{"formula": "(1 1 0) tetragonal NbP surface", "sg": "I4_1md", "case": "slab thickness = 10.6 Å", "xc": "DFT-PBE", "work function [eV]": 3.70}
{"formula": "trigonal H2FeO2", "sg": "P-3m1", "case": "2D slab, 1-layer", "xc": "rev-vdW-DF2", "work function [eV]": 2.05}
{"formula": "(11-20) rhombohedral CSi3 surface", "sg": "R3m", "case": "slab thickness = 8.3 Å", "xc": "WC", "work function [eV]": 4.59}
{"formula": "(0 1 0) orthorhombic HfZrNbN3 surface", "sg": "Imm2", "case": "slab thickness = 9.0 Å", "xc": "DFT-PBE", "work function [eV]": 2.46}
{"formula": "(1 0 0) tetragonal ThAgPO surface", "sg": "P4/nmm", "case": "slab thickness = 9.9 Å", "xc": "optB86b-vdW", "work function [eV]": 3.48}
{"formula": "TiSSe", "case": "2D slab", "xc": "DFT-PBEsol", "work function [eV]": 5.48}
{"formula": "(1 0 0) monoclinic FeMoSi2 surface", "sg": "P2_1", "case": "slab thickness = 9.3 Å", "xc": "DFT-r2SCAN", "remark": "doubtful", "work function [eV]": 3.86}
{"formula": "(11-20) rhombohedral CuZn surface", "sg": "R-3m", "case": "slab thickness = 5.3 Å", "xc": "DFT-PBE", "work function [eV]": 4.25}
{"formula": "Cu2Sb", "case": "film with its surfaces parallel to the (001) planes, ≈12 Å thick, Sb → Ge substitution at the outermost Sb sites", "xc": "DFT-PBE", "work function [eV]": 4.44}
{"formula": "(0001) hexagonal Nb3S4 surface", "sg": "P6_3/m", "case": "slab thickness = 8.4 Å", "xc": "DFT-r2SCAN", "work function [eV]": 4.40}
{"formula": "(1 0 0) orthorhombic AuCuSn8 surface", "sg": "C222", "case": "slab thickness = 12.9 Å", "xc": "DFT-PBEsol", "work function [eV]": 4.25}
{"formula": "(11-20) trigonal SrGa2H2 surface", "sg": "P-3m1", "case": "slab thickness = 8.9 Å", "xc": "DFT-PBE", "work function [eV]": 3.64}
{"formula": "(10-10) hexagonal TiPdGe surface", "sg": "P-62m", "case": "slab thickness = 3.8 Å", "xc": "DFT-PBE", "work function [eV]": 4.54}
{"formula": "NbMoWS6", "sg": "P1", "case": "sheet, 1 layer", "xc": "DFT-PBEsol", "work function [eV]": 6.01}
{"formula": "MoFePtNi", "sg": "P4mm", "case": "(110) surface, 7.6 Å film", "xc": "DFT-PBE", "work function [eV]": 4.66}
{"formula": "(11-20) hexagonal ZrMoP2 surface", "sg": "P-6m2", "case": "slab thickness = 9.9 Å", "xc": "DFT-PBEsol", "work function [eV]": 4.01}
{"formula": "(1 0 0) tetragonal LaCo2B2 surface", "sg": "I4/mmm", "case": "slab thickness = 7.1 Å", "xc": "DFT-PBE", "work function [eV]": 3.80}
{"formula": "TaMo4", "case": "film with its surfaces parallel to the (0001) planes, thickness ≈ 14 Å, indexed as {111} in the underlying cubic cell, W substituted for the outermost Mo", "xc": "DFT-PBE", "work function [eV]": 4.11}
{"formula": "(0 0 1) cubic MnGe surface", "sg": "P2_13", "case": "slab thickness = 9.5 Å", "xc": "DFT-PBEsol", "work function [eV]": 4.26}
{"formula": "PdNiSi2", "sg": "Pmmn", "case": "(010) surface, 6.6 Å film", "xc": "DFT-r2SCAN", "work function [eV]": 4.87}
{"formula": "trigonal B2CTe", "sg": "P3m1", "case": "2D slab, layer count 3", "xc": "rev-vdW-DF2", "remark": "doubtful", "work function [eV]": 3.24}
{"formula": "(1 0 0) orthorhombic PtNiGeSi surface", "sg": "Pmn2_1", "case": "slab thickness = 3.6 Å", "xc": "DFT-PBEsol", "work function [eV]": 4.85}
{"formula": "TaRu3", "sg": "Pm-3m", "case": "(111) surface, 6.7 Å film", "xc": "DFT-PBEsol", "work function [eV]": 4.85}
{"formula": "(11-20) trigonal CoCuSn2 surface", "sg": "P-3m1", "case": "slab thickness = 8.0 Å", "xc": "DFT-PBE", "work function [eV]": 4.39}